Calculated properties

With r²SCAN-D4//ωB97X-D3(BJ), we obtain for the gas-phase dissociative ionization e⁻ + GeMe3(dmp) → GeMe3⁺ + dmp + 2 e⁻ (dmp: 3-dimethylaminopropyl) (remark: not checked against measurements) a thermochemical threshold energy at 0 K of 9.39 eV. With RPBE//rev-vdW-DF2, we obtain for CH2CH(CH2)O adsorbed on Rh(100) (remark: the same calculation in rev-vdW-DF2 missed its lab check) a formation energy (against CH4(g), H2O(g) and H2(g)) of 4.05 eV. With DFT (PBEsol), we obtain for interstitial In in zinc-blende AlAs (F-43m) (in the lowest form on its migration path) (remark: a rival form or path lies close; not checked against measurements) a relaxation volume (charge +3, Fermi level at the valence band top) of 25.7 Å³ and a relaxation volume (charge +3, Fermi level at the conduction band bottom) of 14.5 Å³. Calculations on MoOBr3* dissociation to MoBr3* + O* over the hexagonal MoSi2(10-11) surface with Si termination with harmonic transition-state theory on rev-vdW-DF2 (remark: this method missed its lab check on barriers; the surface itself rearranges; further bonds break past the saddle) yield a log10 of the forward rate constant in s⁻¹ (200 °C) of 3.6, a log10 of the forward rate constant in s⁻¹ (300 °C) of 5.2, a log10 of the forward rate constant in s⁻¹ (400 °C) of 6.4 and a log10 of the backward rate constant in s⁻¹ (300 °C, per site at unit coverages) of 4.6. Calculations on Pd on Sn's site in rutile SnO2 (P42/mnm) (in its lowest form at each charge) with DFT (r2SCAN) (remark: one charge would lose its carrier to a band; not checked against measurements) yield a transition level above valence band (0/-1) of 2.16 eV, a pressure coefficient of the transition level's height above the valence band (0/-1) of 29 meV/GPa and a pressure coefficient of the transition level's depth below the conduction band (0/-1) of 25 meV/GPa. Calculations on one Cd atom on suspended single-layer 1H-MoTe2 with one O substituting for Te on the upper side (saddle-point geometry for through-sheet diffusion) with r²SCAN+rVV10 yield a height above the sheet's mid-plane of -2.53 Å, a Bader charge of Cd of 0.42 e, a Hirshfeld moment of Cd of 0.05 μB, a net spin moment of 0.0 μB, a shortest Cd-Te distance of 2.63 Å and a shortest Cd-Mo distance of 3.17 Å. Calculations on the reaction Si-OH + HBr → Si-Br + H2O of one molecule with one Si-OH bond in SiO2 glass with six Si atoms per OH group (represented by Si36O75H6) (at one 1.61 Å bond picked as typical, with the attacked Si bonded to 4 O, and the leaving O to 1 H and 1 Si at an angle of 125° to the bond, at the transition state) with r²SCAN+rVV10 (remark: the glass is a bond-switching model; a higher saddle may lie on the way) yield a Bader charge of the attacked Si of 3.19 e, a Bader charge of the leaving O of -1.44 e, a Bader charge of the molecule's Br of -0.69 e and a Bader charge of the transferred H of 0.70 e. Calculations on the tetragonal (P42/nmc) phase of Hf0.75Zr0.25O2 doped with Al on 6.25% of cation sites, with 1.56% of the O sites vacant for charge compensation (0 GPa, Hf23Zr7Al2O63 quasirandom supercell, single configuration) with HSE06 on r²SCAN+rVV10 geometries (remark: not checked against measurements; the tetragonal cell is distorted, and is tetragonal only on average) yield a calculated band gap (counting any defect levels) of 5.79 eV. With HISS, we obtain for an oxygen vacancy close to the interface between amorphous SiO2 and (010) β-Ga2O3 (1.5 Å into the amorphous SiO2 from interface 1, at a site bonded to 2 Si, Fermi level at the VBM of β-Ga2O3, against O2 molecules) (remark: one site in one model; includes a wider rearrangement of the stack; not checked against measurements) a formation energy (charge +2) of 0.49 eV and a formation energy (charge +1) of 4.11 eV. With rev-vdW-DF2 with HSE06 band edges, we obtain for an I-on-P substitution (I_P) in ordered InAs0.25P0.75 (P-43m) (ordered alloy, chemical potentials referenced to the elemental phases) (remark: not converged with the cell's size; not checked against measurements) a formation energy with Fermi level in mid gap of 0.63 eV and a most stable charge with Fermi level in mid gap of 2 e. With ωB97M-V//ωB97X-D3(BJ), we obtain for the gas-phase dissociative electron attachment e⁻ + Pt(CO)2(PMe3) → Pt(CO)2⁻ + PMe3 (remark: not checked against measurements) a thermochemical threshold energy at 0 K of 0.57 eV. Calculations on interstitial In near the interface of amorphous HfO2 on amorphous InGaZn4O7 (2.7 Å into the amorphous HfO2 from interface 1, bonded to 5 O at charge +3, bonded to 2 Hf + 3 O at charge +1) with HISS (remark: one site in one model; shallow levels aren't counted) yield a stable charge across the gap of amorphous InGaZn4O7 of 3 e. Calculations on enol-form Hacac on the clean Ag(111) surface (0.87 intact molecules per nm²) with vdW-DF2 (remark: the same calculation in r2SCAN+rVV10 missed its lab check) yield an adsorption energy (negative if bound) of -0.52 eV. With G0W0@ωB97X-D3(BJ)//ωB97X-D3(BJ), we obtain for gaseous C(OH) (name: hydroxocarbon) (remark: not checked against measurements) a binding energy of occupied level 1 (counted from the highest, with levels of like energy grouped) of 8.6 eV, a binding energy of occupied level 2 (counted from the highest, with levels of like energy grouped) of 12.4 eV, a binding energy of occupied level 3 (counted from the highest, with levels of like energy grouped) of 13.6 eV, a binding energy of occupied level 4 (counted from the highest, with levels of like energy grouped) of 16.0 eV, a binding energy of occupied level 5 (counted from the highest, with levels of like energy grouped) of 17.1 eV and a binding energy of occupied level 6 (counted from the highest, with levels of like energy grouped) of 17.9 eV. With ωB97M-V/SMD//B3LYP-D4, we obtain for the aqueous cleavage of the Si-O bond of SiF3-OAl(OH)3⁻ (a cluster model of a silicate of Al) by water (3 further explicit waters, in pure water, associative path) (remark: this method missed its lab check; the metal has fewer neighbors than in many solids, so may react far more easily than its film; the metal may hold too few waters; forms with a further bridge, which can be much lower, were left out) a Gibbs energy barrier at 25 °C (largest rise from the reactants or any minimum reached first) of 48.0 kJ/mol and a log10 of the Eyring rate per bond in s⁻¹ (25 °C, in pure water) of 4.4. With DFT (PBEsol), we obtain for Co diffusion along the coincidence interface of Cu(111) with Ta-terminated trigonal Ta2N(0001) (periodic interface cell with 13:9 surface cells, 13.9° between the lattices, Ta2N strain -1.2% × -1.2%) (remark: the same calculation in r2SCAN missed its lab check; an idealized interface) a segregation energy from its most stable site in bulk Cu (negative if bound) of -0.43 eV.